First-principles data

formula; system; method; remark; result
amorphous SiO2 with 4.1 OH/nm²; "TiI4 adsorbed on a full inhibitor layer of (dimethylamino)trimethylsilane (bound by SiMe3(NMe2) + H* → SiC3H9* + C2H7N; 2.8 per nm²), less one molecule per cell,, slab cell with a surface area of 1.45 nm²"; transition-state theory on ωB97M-V//r2SCAN+rVV10; "not checked against measurements; one patch of a glass that a learned potential made; the slab has a lower form; with estimated vibrations"; log10 of the molecular desorption rate constant in s⁻¹ at 250 °C 12.3
pristine Cu(111); "tetrakis(dimethylamido)hafnium adsorbed on a full inhibitor layer of octylphosphonic acid (bound by OctPO3H2 → PC8H18O3* + ½ H2; 5.4 per nm²), slab cell with a surface area of 1.48 nm²"; transition-state theory on optB88-vdW//r2SCAN+rVV10; "not checked against measurements; with estimated vibrations"; "log10 of the molecular desorption rate constant in s⁻¹ at 150 °C 11.5; log10 of the molecular desorption rate constant in s⁻¹ at 250 °C 12.9"
pristine TiN(100); "tricarbonyl(trimethylenemethane)ruthenium adsorbed on a full inhibitor layer of phenylphosphonic acid (bound by PhPO3H2 → PC6H6O3* + ½ H2; 4.5 per nm²), slab cell with a surface area of 1.78 nm²"; transition-state theory on optB88-vdW//r2SCAN+rVV10; "not checked against measurements; its electronic state is in doubt; with estimated vibrations"; log10 of the molecular desorption rate constant in s⁻¹ at 150 °C 12.6
bare W(110); "(cyclopentadienyl)tris(dimethylamido)zirconium adsorbed on a full inhibitor layer of (dimethylamino)trimethylsilane (bound by SiMe3(NMe2) → SiC5H14N* + ½ H2; 2.0 per nm²), 1.48 nm² cell"; transition-state theory on rev-vdW-DF2//r2SCAN+rVV10; "not checked against measurements; with estimated vibrations"; log10 of the molecular desorption rate constant in s⁻¹ at 150 °C 12.3